Calculations on Hf-doped GaN (P63mc, 6.25% of Ga sites substituted, 2.7×10²¹ cm⁻³) (neutral dopants in a periodic supercell, undoped r2SCAN lattice parameters, without SOC) with r²SCAN (remark: not checked against measurements) yield a spectral weight kept by the unfolded band (at the Fermi surface) of 58 %, a share of the band on Hf (at the Fermi surface) of 17 % and a share of the band on the replaced atom before doping (at the Fermi surface) of 2.2 %.